Computed values

Compound, Method, Distance to the nearest Pt atom (at the step's foot) [Å], Bader charge (at the step's foot) [e], Magnitude of its Hirshfeld spin moment (at the step's foot) [μB]
single Mn adatom at a close-packed step of Pt(100), r2SCAN+rVV10, 2.58, 1.00, 4.47